{"formula": "AlZnON", "sg": "Pmc21, no. 26", "case": "(010) facet, top layer O, then Al, from the bulk band edges", "xc": "hybrid DFT (HSE06)", "ionization energy [eV]": 6.33}